Computed values

According to DFT-PBEsol, VNi6Ge6 (P6/mmm) has a stiffness matrix element C13 of 112.3 GPa, a stiffness matrix element C33 of 376.0 GPa, a stiffness matrix element C44 of 77.96 GPa, a max. atomic spin moment ms of 1.418 μB, a Poisson's ratio from the Hill-averaged bulk and shear moduli of 0.300 and a longitudinal wave velocity of the polycrystalline aggregate of 5.699 km/s.
According to DFT-r2SCAN, ZnInPS (R3m) has a stiffness matrix element C13 of 40.05 GPa, a stiffness matrix element C33 of 133.2 GPa, a stiffness matrix element C44 of 28.33 GPa, a Poisson's ratio from the Hill-averaged bulk and shear moduli of 0.296, a longitudinal wave velocity of the polycrystalline aggregate of 5.059 km/s and a transverse acoustic velocity vT in polycrystalline form of 2.722 km/s.
According to DFT-PBEsol, Al₂SSe₂ (I4₁md) has a stiffness matrix element C13 of 9.38 GPa, a stiffness matrix element C33 of 44.69 GPa, a stiffness matrix element C44 of 17.51 GPa, a Poisson's ratio from the Hill-averaged bulk and shear moduli of 0.301, a longitudinal wave velocity of the polycrystalline aggregate of 3.842 km/s and a transverse acoustic velocity vT in polycrystalline form of 2.048 km/s.
At the DFT-r2SCAN level, Fe₉Co₂Pt (P4/mmm) shows a stiffness matrix element C13 of 150.0 GPa, a stiffness matrix element C33 of 294.2 GPa, a stiffness matrix element C44 of 129.8 GPa, a max. atomic spin moment ms of 3.018 μB, a local orbital moment on the most magnetic species of 0.061 μB and a Poisson's ratio from the Hill-averaged bulk and shear moduli of 0.286.
At the DFT-r2SCAN level, ordered Cs₀.₅K₀.₅ZnP (P3̄m1) shows a stiffness matrix element C13 of 10.36 GPa, a stiffness matrix element C33 of 60.20 GPa, a stiffness matrix element C44 of 17.77 GPa, a Poisson's ratio from the Hill-averaged bulk and shear moduli of 0.214, a longitudinal wave velocity of the polycrystalline aggregate of 4.519 km/s and a transverse acoustic velocity vT in polycrystalline form of 2.726 km/s.
At the DFT-PBEsol level, SrLa₂Se₂F₄ (I4/mmm) shows a stiffness matrix element C13 of 61.75 GPa, a stiffness matrix element C33 of 124.9 GPa, a stiffness matrix element C44 of 44.47 GPa, a Poisson's ratio from the Hill-averaged bulk and shear moduli of 0.282, a longitudinal wave velocity of the polycrystalline aggregate of 4.929 km/s and a transverse acoustic velocity vT in polycrystalline form of 2.715 km/s.
At the DFT-r2SCAN level, TiCuAl₂ (P4/mmm) (lattice fixed to that of TiPtAl₂) shows a stiffness matrix element C13 of 77.94 GPa, a stiffness matrix element C33 of 144.5 GPa, a stiffness matrix element C44 of 99.83 GPa, a Poisson's ratio from the Hill-averaged bulk and shear moduli of 0.233, a longitudinal wave velocity of the polycrystalline aggregate of 6.525 km/s and a transverse acoustic velocity vT in polycrystalline form of 3.851 km/s.
At the DFT-r2SCAN level, NbCu₂ (I4/mmm) shows a stiffness matrix element C13 of 144.6 GPa, a stiffness matrix element C33 of 210.7 GPa, a stiffness matrix element C44 of 105.9 GPa, a Poisson's ratio from the Hill-averaged bulk and shear moduli of 0.349, a longitudinal wave velocity of the polycrystalline aggregate of 5.229 km/s and a transverse acoustic velocity vT in polycrystalline form of 2.521 km/s.